DFT results

| crystal | system | method | remark | result |
|---|---|---|---|---|
| reaction Zr(N(CH3)2)3(Cp)* → Zr(CH3NCH2)(N(CH3)2)2(Cp)* + H* on Si-terminated ZrSi2(021) (axes c < a < b) | - | harmonic transition-state theory on optB88-vdW//rev-vdW-DF2 | the same calculation in rev-vdW-DF2 missed its lab check on barriers; no saddle was found on the path | log10 of the forward rate constant in s⁻¹ (200 °C) 5.3; log10 of the forward rate constant in s⁻¹ (300 °C) 6.8; log10 of the forward rate constant in s⁻¹ (400 °C) 7.9; log10 of the backward rate constant in s⁻¹ (300 °C, per site at unit coverages) 0.6; log10 of the reaction probability per collision from the gas (300 °C) -1.5 |
| the reaction Hf(MeCp)2(NH3)* → Hf(MeCp)2* + NH3* on Hf/N-terminated HfN(100) | - | harmonic transition-state theory on RPBE//rev-vdW-DF2 | no saddle, as the path falls straight to the products | log10 of the forward rate constant in s⁻¹ (200 °C) 12.9; log10 of the forward rate constant in s⁻¹ (300 °C) 12.9; log10 of the forward rate constant in s⁻¹ (400 °C) 13.0; log10 of the backward rate constant in s⁻¹ (300 °C, per site at unit coverages) -1.2 |
| reaction Ni(iPr-amd)2* → Ni(CH3CH(CH3)NC(CH3)NC(CH3)CH3)(iPr-amd)* + H* on Al/Ni-terminated NiAl(110) precovered with 0.6 iPr-amd per nm² | 1.64 nm² cell, iPr-amd: N,N'-diisopropylacetamidinate | harmonic transition-state theory on rev-vdW-DF2 | this method missed its lab check on clean surfaces' barriers; the layer rearranges into a higher form than its reference, and a lower one may exist; may be too fast, as any rise to the separated fragments isn't counted | log10 of the forward rate constant in s⁻¹ (200 °C) 0.5; log10 of the forward rate constant in s⁻¹ (300 °C) 2.7; log10 of the forward rate constant in s⁻¹ (400 °C) 4.3 |
| the reaction Rh(cyclo[CCHCHCHCH])(cod)* → Rh(cod)* + cyclo[CCHCHCHCH]* on Rh(100) | cod: 1,5-cyclooctadiene | harmonic transition-state theory on RPBE//rev-vdW-DF2 | an adsorbate's ring lies on the surface, and has nearly left its metal | log10 of the forward rate constant in s⁻¹ (200 °C) 8.8; log10 of the forward rate constant in s⁻¹ (300 °C) 9.6; log10 of the forward rate constant in s⁻¹ (400 °C) 10.1 |
| MoCl5* + B* → MoCl4* + BCl* on Mo(321) (16.2 B/nm² precoverage) | supercell area of 1.11 nm² | harmonic transition-state theory on rev-vdW-DF2 | this method missed its lab check on clean surfaces' barriers; it may split as it lands; the search may have missed a lower arrangement of the layer; may be too fast, as any rise to the separated fragments isn't counted | log10 of the forward rate constant in s⁻¹ (200 °C, per site at unit coverages) 6.6; log10 of the forward rate constant in s⁻¹ (300 °C, per site at unit coverages) 7.8; log10 of the forward rate constant in s⁻¹ (400 °C, per site at unit coverages) 8.6 |
| the reaction N(CH3)3* → CH3N(CH2)CH3* + H* on Al/Cu-terminated η2-CuAl(001) (axes b < c < a) | - | harmonic transition-state theory on r2SCAN+rVV10//rev-vdW-DF2 | the same calculation in rev-vdW-DF2 missed its lab check on barriers | log10 of the forward rate constant in s⁻¹ (200 °C) -2.8; log10 of the forward rate constant in s⁻¹ (300 °C) -0.2; log10 of the forward rate constant in s⁻¹ (400 °C) 1.7; log10 of the backward rate constant in s⁻¹ (300 °C, per site at unit coverages) -0.4; log10 of the reaction probability per collision from the gas (300 °C) -5.7 |
| the reaction Pt(CH3)2(CO)2* + O* → Pt(CH2)(CH3)(CO)2* + OH* on Pt(111) | - | harmonic transition-state theory on r2SCAN+rVV10//rev-vdW-DF2 | the same calculation in rev-vdW-DF2 missed its lab check on barriers | log10 of the forward rate constant in s⁻¹ (200 °C, per site at unit coverages) -1.4; log10 of the forward rate constant in s⁻¹ (300 °C, per site at unit coverages) 1.1; log10 of the forward rate constant in s⁻¹ (400 °C, per site at unit coverages) 2.8 |
| the reaction CH2CNCCH2* → CH2CNCCH* + H* on Co/Si-terminated CoSi2(110) | - | harmonic transition-state theory on rev-vdW-DF2 | this method missed its lab check on barriers | log10 of the forward rate constant in s⁻¹ (200 °C) 4.6; log10 of the forward rate constant in s⁻¹ (300 °C) 6.0; log10 of the forward rate constant in s⁻¹ (400 °C) 7.1; log10 of the backward rate constant in s⁻¹ (300 °C, per site at unit coverages) 9.7 |
| the reaction Al(CH3)BrCl* → Al(CH3)Cl* + Br* on Al-terminated D023-ZrAl3(110) | - | harmonic transition-state theory on r2SCAN+rVV10//rev-vdW-DF2 | the same calculation in rev-vdW-DF2 missed its lab check on barriers | log10 of the forward rate constant in s⁻¹ (200 °C) 11.7; log10 of the forward rate constant in s⁻¹ (300 °C) 11.9; log10 of the forward rate constant in s⁻¹ (400 °C) 12.0; log10 of the backward rate constant in s⁻¹ (300 °C, per site at unit coverages) 11.1; log10 of the reaction probability per collision from the gas (300 °C) 0.0 |
| the reaction SiBr3CH3* → SiBr3* + CH3* on Si-terminated HfSi(210) (axes b < c < a) | - | harmonic transition-state theory on RPBE//rev-vdW-DF2 | the path may rise further; only an estimate, as no saddle converged; further bonds break past the saddle | log10 of the forward rate constant in s⁻¹ (200 °C) 11.7; log10 of the forward rate constant in s⁻¹ (300 °C) 11.8; log10 of the forward rate constant in s⁻¹ (400 °C) 11.8; log10 of the backward rate constant in s⁻¹ (300 °C, per site at unit coverages) 9.0; log10 of the reaction probability per collision from the gas (300 °C) -6.2 |
| the reaction SiHCl3* → SiCl3* + H* on Si-terminated IrSi(011) (axes b < a < c) precovered with 2.5 CH2CHCH2 per nm² | 1.57 nm² cell | harmonic transition-state theory on optB88-vdW//rev-vdW-DF2 | the same calculation in rev-vdW-DF2 missed its lab check on clean surfaces' barriers; the saddle has no imaginary mode on a rigid slab; may be too fast, as any rise to the separated fragments isn't counted | log10 of the forward rate constant in s⁻¹ (200 °C) 3.7; log10 of the forward rate constant in s⁻¹ (300 °C) 5.2; log10 of the forward rate constant in s⁻¹ (400 °C) 6.2; log10 of the reaction probability per collision from the gas (300 °C, if the layer doesn't block it) -6.6 |
| reaction Ni(Me-amd)2* → Ni(CH3NC(CH3)NCH2)(Me-amd)* + H* on Ni/Si-terminated NiSi(111) precovered with 2.6 N(CH3)2 per nm² | 1.54 nm² cell, Me-amd: N,N'-dimethylacetamidinate | harmonic transition-state theory on RPBE//rev-vdW-DF2 | the surface itself rearranges; a bond is so stretched that an adsorbate may be little more than its pieces; the layer rearranges into a higher form than its reference, and a lower one may exist; only an estimate, as no saddle converged; may be too fast, as any rise to the separated fragments isn't counted; the reactant is unbound in this method, so this means little | log10 of the forward rate constant in s⁻¹ (200 °C) -0.5; log10 of the forward rate constant in s⁻¹ (300 °C) 1.9; log10 of the forward rate constant in s⁻¹ (400 °C) 3.6 |
| the reaction SiH3N(CH3)2* → N(CH3)2* + SiH3* on Si-terminated C54-TiSi2(111) precovered with 3.9 (Cp) per nm² | 1.82 nm² cell | harmonic transition-state theory on r2SCAN+rVV10//rev-vdW-DF2 | the same calculation in rev-vdW-DF2 missed its lab check on clean surfaces' barriers; it may split as it lands; the layer has a lower arrangement that the search missed; the surface itself rearranges; the layer rearranges into a higher form than its reference, and a lower one may exist; getting through the layer probably has a higher barrier; may be too fast, as any rise to the separated fragments isn't counted | log10 of the forward rate constant in s⁻¹ (200 °C) -1.5; log10 of the forward rate constant in s⁻¹ (300 °C) 0.4; log10 of the forward rate constant in s⁻¹ (400 °C) 1.8 |
| SiBrCl* → SiCl* + Br* on the Sc/Si-terminated ScSi(010) surface (lattice constants c < a < b) | - | harmonic transition-state theory on RPBE//rev-vdW-DF2 | the saddle is mainly another motion than the bond's breaking | log10 of the forward rate constant in s⁻¹ (200 °C) 12.2; log10 of the forward rate constant in s⁻¹ (300 °C) 12.2; log10 of the forward rate constant in s⁻¹ (400 °C) 12.2 |
| IrO(CH2CHCHCH2)* → Ir(CH2CHCHCH2)* + O* on Ir(211) | - | harmonic transition-state theory on RPBE//rev-vdW-DF2 | - | log10 of the forward rate constant in s⁻¹ (200 °C) 8.3; log10 of the forward rate constant in s⁻¹ (300 °C) 9.2; log10 of the forward rate constant in s⁻¹ (400 °C) 9.8; log10 of the backward rate constant in s⁻¹ (300 °C, per site at unit coverages) 2.2 |
| reaction AlH(CH3)2* → AlH(CH3)* + CH3* on Al/Rh-terminated RhAl(110) precovered with 3.0 CH2CHCH2 per nm² | supercell area of 1.01 nm² | harmonic transition-state theory on optB88-vdW//rev-vdW-DF2 | the same calculation in rev-vdW-DF2 missed its lab check on clean surfaces' barriers; the saddle has no imaginary mode on a rigid slab | log10 of the forward rate constant in s⁻¹ (200 °C) 2.2; log10 of the forward rate constant in s⁻¹ (300 °C) 4.0; log10 of the forward rate constant in s⁻¹ (400 °C) 5.2; log10 of the backward rate constant in s⁻¹ (300 °C, per site at unit coverages) 4.0; log10 of the reaction probability per collision from the gas (300 °C, if the layer doesn't block it) 0.0 |
| CNH2* → NH2* + C* on Al-terminated Ni2Al3(10-11) | - | harmonic transition-state theory on rev-vdW-DF2 | this method missed its lab check on barriers | log10 of the forward rate constant in s⁻¹ (200 °C) 7.4; log10 of the forward rate constant in s⁻¹ (300 °C) 8.4; log10 of the forward rate constant in s⁻¹ (400 °C) 9.2; log10 of the backward rate constant in s⁻¹ (300 °C, per site at unit coverages) -5.4 |
| RuH(ads) → Ru(ads) + H(ads) on mixed Al/Ru-terminated RuAl(110) | - | harmonic transition-state theory on optB88-vdW//rev-vdW-DF2 | the same calculation in rev-vdW-DF2 missed its lab check on barriers | log10 of the forward rate constant in s⁻¹ (200 °C) 13.0; log10 of the forward rate constant in s⁻¹ (300 °C) 13.0; log10 of the forward rate constant in s⁻¹ (400 °C) 13.0; log10 of the backward rate constant in s⁻¹ (300 °C, per site at unit coverages) 10.3 |
| reaction of adsorbed Ru(acac)3 with adsorbed H to Ru(acac)2* + Hacac* on Ru(10-11) | Hacac: acetylacetone (enol), acac: acetylacetonate | harmonic transition-state theory on rev-vdW-DF2 | this method missed its lab check on barriers; close to its periodic image, so may depend on the cell's size; the saddle is only one stage's, and another may be higher; the barrier may be far too high, as the path may not begin at the reactant's lowest pose; DFT didn't follow the whole path | log10 of the forward rate constant in s⁻¹ (200 °C, per site at unit coverages) -2.8; log10 of the forward rate constant in s⁻¹ (300 °C, per site at unit coverages) 0.0; log10 of the forward rate constant in s⁻¹ (400 °C, per site at unit coverages) 2.0; log10 of the backward rate constant in s⁻¹ (300 °C, per site at unit coverages) 0.9 |
| the reaction Ni(CO)4* → Ni(CO)3* + CO* on Si-terminated NiSi2(111) precovered with 2.6 N(CH3)2 per nm² | 1.15 nm² cell | harmonic transition-state theory on rev-vdW-DF2 | this method missed its lab check on clean surfaces' barriers; an adsorbed state may be short-lived; may be too fast, as any rise to the separated fragments isn't counted | log10 of the forward rate constant in s⁻¹ (200 °C) 1.4; log10 of the forward rate constant in s⁻¹ (300 °C) 3.0; log10 of the forward rate constant in s⁻¹ (400 °C) 4.2 |
| the reaction SiF4* → SiF3* + F* on Si-terminated MnP-type RhSi(011) (axes b < a < c) precovered with 15.2 Si per nm² | 1.58 nm² cell | harmonic transition-state theory on optB88-vdW//rev-vdW-DF2 | the same calculation in rev-vdW-DF2 missed its lab check on clean surfaces' barriers | log10 of the forward rate constant in s⁻¹ (200 °C) 3.0; log10 of the forward rate constant in s⁻¹ (300 °C) 4.5; log10 of the forward rate constant in s⁻¹ (400 °C) 5.6; log10 of the backward rate constant in s⁻¹ (300 °C, per site at unit coverages) -0.8; log10 of the reaction probability per collision from the gas (300 °C) -7.6 |
| RuCl2(CO)3* → RuCl(CO)3* + Cl* step on CsCl-type RuSi(110) with Ru/Si termination and a N(CH3)2 precoverage of 3.1 nm⁻² | supercell area of 0.97 nm² | harmonic transition-state theory on optB88-vdW//rev-vdW-DF2 | the same calculation in rev-vdW-DF2 missed its lab check on clean surfaces' barriers; the surface itself rearranges; the barrier may be too high, as the path starts above the reactants' lowest state; may be too fast, as any rise to the separated fragments isn't counted | log10 of the forward rate constant in s⁻¹ (200 °C) 0.5; log10 of the forward rate constant in s⁻¹ (300 °C) 2.6; log10 of the forward rate constant in s⁻¹ (400 °C) 4.1 |
| reaction AlH3(N(CH3)3)* → AlH3* + N(CH3)3* on Al-terminated Al3Ta(110) precovered with 7.2 Cl per nm² | supercell area of 1.4 nm² | harmonic transition-state theory on r2SCAN+rVV10//rev-vdW-DF2 | the same calculation in rev-vdW-DF2 missed its lab check on clean surfaces' barriers; the surface itself rearranges; an adsorbed state may be short-lived; the layer has a lower arrangement that the search missed; may include a further rebuilding of the surface; may be too fast, as any rise to the separated fragments isn't counted; further bonds break past the saddle | log10 of the forward rate constant in s⁻¹ (200 °C) -1.0; log10 of the forward rate constant in s⁻¹ (300 °C) 1.7; log10 of the forward rate constant in s⁻¹ (400 °C) 3.5 |
| SiCl4(ads) → SiCl3(ads) + Cl(ads) on Si-terminated tetragonal MoSi2(112), (CH3)3CN-precovered at 2.4 nm⁻² | supercell area of 1.65 nm² | harmonic transition-state theory on optB88-vdW//rev-vdW-DF2 | the same calculation in rev-vdW-DF2 missed its lab check on clean surfaces' barriers; the barrier may be too high, as the path starts above the reactants' lowest state; the surface itself rearranges; the layer rearranges into a higher form than its reference, and a lower one may exist; the barrier may be too low, as DFT didn't follow the whole path; may be too fast, as any rise to the separated fragments isn't counted | log10 of the forward rate constant in s⁻¹ (200 °C) -3.0; log10 of the forward rate constant in s⁻¹ (300 °C) -0.1; log10 of the forward rate constant in s⁻¹ (400 °C) 1.9; log10 of the reaction probability per collision from the gas (300 °C, if the layer doesn't block it) -11.3 |
| reaction Ta(N(CH3)2)5(NH2)* + H* → Ta(N(CH3)2)4(NH2)* + HN(CH3)2* on N-terminated ε-TaN(10-11) | - | harmonic transition-state theory on r2SCAN+rVV10//rev-vdW-DF2 | the same calculation in rev-vdW-DF2 missed its lab check on barriers; only an estimate, as no saddle converged | log10 of the forward rate constant in s⁻¹ (200 °C, per site at unit coverages) 8.4; log10 of the forward rate constant in s⁻¹ (300 °C, per site at unit coverages) 9.5; log10 of the forward rate constant in s⁻¹ (400 °C, per site at unit coverages) 10.3; log10 of the backward rate constant in s⁻¹ (300 °C, per site at unit coverages) -6.4 |
| SiCl4* → SiCl3* + Cl* on Ni(111) | - | harmonic transition-state theory on RPBE//rev-vdW-DF2 | the reactant is unbound in this method, so this means little | log10 of the forward rate constant in s⁻¹ (200 °C) 3.1; log10 of the forward rate constant in s⁻¹ (300 °C) 4.7; log10 of the forward rate constant in s⁻¹ (400 °C) 5.9 |
| CH3NH2(ads) → CH3NH(ads) + H(ads) on Si-terminated Mo5Si3(110) | - | harmonic transition-state theory on optB88-vdW//rev-vdW-DF2 | the same calculation in rev-vdW-DF2 missed its lab check on barriers | log10 of the forward rate constant in s⁻¹ (200 °C) 5.2; log10 of the forward rate constant in s⁻¹ (300 °C) 6.4; log10 of the forward rate constant in s⁻¹ (400 °C) 7.3; log10 of the backward rate constant in s⁻¹ (300 °C, per site at unit coverages) -1.8; log10 of the reaction probability per collision from the gas (300 °C) -1.3 |